Computed values

compound; symmetry; system; method; result
vacancy-ordered double perovskite Cs₂TeBr₆; Fm-3m, no. 225; element: Cs; PBEsol, harmonic; "frequency of the lowest optical phonon at the zone's centre by PBEsol (negative if imaginary) 27 cm⁻¹; highest phonon at Γ without the LO shift by PBEsol 192 cm⁻¹; lowest phonon among the waves that double the cell (negative if imaginary) by PBEsol 21 cm⁻¹; most imaginary phonon (negative, or 0 if there is none) by PBEsol 0 cm⁻¹; top of the phonon spectrum by PBEsol 219 cm⁻¹; mean phonon frequency by PBEsol 79 cm⁻¹"
AgBiTe2; R-3m; element: Ag; PBEsol, harmonic; "frequency of the lowest optical phonon at the zone's centre by PBEsol (negative if imaginary) 62 cm⁻¹; highest phonon at Γ without the LO shift by PBEsol 117 cm⁻¹; lowest phonon among the waves that double the cell (negative if imaginary) by PBEsol -20 cm⁻¹; most imaginary phonon (negative, or 0 if there is none) by PBEsol -20 cm⁻¹; top of the phonon spectrum by PBEsol 132 cm⁻¹"
SrCdBiH; P-3m1, no. 164; element: Sr; PBEsol, harmonic; "frequency of the lowest optical phonon at the zone's centre by PBEsol (negative if imaginary) 45 cm⁻¹; highest phonon at Γ without the LO shift by PBEsol 1250 cm⁻¹; lowest phonon among the waves that double the cell (negative if imaginary) by PBEsol 21 cm⁻¹; most imaginary phonon (negative, or 0 if there is none) by PBEsol 0 cm⁻¹; top of the phonon spectrum by PBEsol 1255 cm⁻¹; mean phonon frequency by PBEsol 257 cm⁻¹"
SrGaSnH; P3m1; element: Sr; PBEsol, harmonic; "frequency of the lowest optical phonon at the zone's centre by PBEsol (negative if imaginary) 107 cm⁻¹; highest phonon at Γ without the LO shift by PBEsol 1197 cm⁻¹; lowest phonon among the waves that double the cell (negative if imaginary) by PBEsol 50 cm⁻¹; most imaginary phonon (negative, or 0 if there is none) by PBEsol 0 cm⁻¹; top of the phonon spectrum by PBEsol 1269 cm⁻¹; mean phonon frequency by PBEsol 312 cm⁻¹"
KTlI₂; P4/mmm, no. 123; element: Tl; PBEsol, harmonic; "frequency of the lowest optical phonon at the zone's centre by PBEsol (negative if imaginary) 15 cm⁻¹; highest phonon at Γ without the LO shift by PBEsol 96 cm⁻¹; lowest phonon among the waves that double the cell (negative if imaginary) by PBEsol 13 cm⁻¹; most imaginary phonon (negative, or 0 if there is none) by PBEsol 0 cm⁻¹; top of the phonon spectrum by PBEsol 118 cm⁻¹; mean phonon frequency by PBEsol 57 cm⁻¹"
Ba₃AsI₃ perovskite; -; element: Ba; PBEsol, harmonic; "frequency of the lowest optical phonon at the zone's centre by PBEsol (negative if imaginary) -14 cm⁻¹; highest phonon at Γ without the LO shift by PBEsol 115 cm⁻¹; lowest phonon among the waves that double the cell (negative if imaginary) by PBEsol -17 cm⁻¹; most imaginary phonon (negative, or 0 if there is none) by PBEsol -17 cm⁻¹; top of the phonon spectrum by PBEsol 140 cm⁻¹"
Cs₆OTe₂; Fm-3m, no. 225; element: Cs; PBEsol, harmonic; "frequency of the lowest optical phonon at the zone's centre by PBEsol (negative if imaginary) 21 cm⁻¹; highest phonon at Γ without the LO shift by PBEsol 245 cm⁻¹; lowest phonon among the waves that double the cell (negative if imaginary) by PBEsol 22 cm⁻¹; most imaginary phonon (negative, or 0 if there is none) by PBEsol 0 cm⁻¹; top of the phonon spectrum by PBEsol 271 cm⁻¹; mean phonon frequency by PBEsol 75 cm⁻¹"
CsCu3S2; P-3m1; element: Cu; PBEsol, harmonic; "frequency of the lowest optical phonon at the zone's centre by PBEsol (negative if imaginary) 58 cm⁻¹; highest phonon at Γ without the LO shift by PBEsol 438 cm⁻¹; lowest phonon among the waves that double the cell (negative if imaginary) by PBEsol 28 cm⁻¹; most imaginary phonon (negative, or 0 if there is none) by PBEsol 0 cm⁻¹; top of the phonon spectrum by PBEsol 443 cm⁻¹; mean phonon frequency by PBEsol 167 cm⁻¹"
Sr₂AuAs; Fm-3m, no. 225; element: Sr; PBEsol, harmonic; "frequency of the lowest optical phonon at the zone's centre by PBEsol (negative if imaginary) 63 cm⁻¹; highest phonon at Γ without the LO shift by PBEsol 128 cm⁻¹; lowest phonon among the waves that double the cell (negative if imaginary) by PBEsol 38 cm⁻¹; most imaginary phonon (negative, or 0 if there is none) by PBEsol 0 cm⁻¹; top of the phonon spectrum by PBEsol 161 cm⁻¹; mean phonon frequency by PBEsol 92 cm⁻¹"